According to r2SCAN+rVV10, potassium copper arsenide (K2CuAs) [Cmcm, #63] (remark: without LO-TO splitting) has a highest zone-center phonon of 283 cm⁻¹.
According to r2SCAN, CKN5O2 [P21/c, #14] (remark: without LO-TO splitting) has a highest zone-center phonon of 1558 cm⁻¹.
According to r2SCAN+rVV10, AgCaSe2TeY [Cmcm, #63] (remark: has imaginary modes; without LO-TO splitting) has a highest zone-center phonon of 206 cm⁻¹.
At the r2SCAN+U level, ZnNi4O5 [Immm] (remark: without LO-TO splitting) shows a highest zone-center phonon of 538 cm⁻¹.
At the r2SCAN level, strontium silver gold oxide (Sr2AgAuO4) [C2/m, #12] (remark: without LO-TO splitting) shows a highest zone-center phonon of 554 cm⁻¹.
According to r2SCAN+rVV10, zinc beryllium telluride (ZnBeTe2) [I-42d, #122] (remark: without LO-TO splitting) has a highest zone-center phonon of 473 cm⁻¹.
According to r2SCAN+U, GeO2V [C2/m, #12] (remark: has imaginary modes; without LO-TO splitting) has a highest zone-center phonon of 576 cm⁻¹.
At the r2SCAN level, Y2CuAuO4 [P-6m2] (remark: without LO-TO splitting) shows a highest zone-center phonon of 715 cm⁻¹.
According to r2SCAN, Hf2ZrNi4Bi2Sb2 [I-42m] (remark: without LO-TO splitting) has a highest zone-center phonon of 232 cm⁻¹.
According to r2SCAN, FO3VZn [P21/m, #11] (remark: without LO-TO splitting) has a highest zone-center phonon of 1004 cm⁻¹.
According to r2SCAN+rVV10, Ge3Se2Te [P3m1, #156] (remark: without LO-TO splitting) has a highest zone-center phonon of 204 cm⁻¹.
At the r2SCAN+rVV10 level, yttrium copper telluride (YCuTe2) [P3m1, #156] (remark: without LO-TO splitting) shows a highest zone-center phonon of 188 cm⁻¹.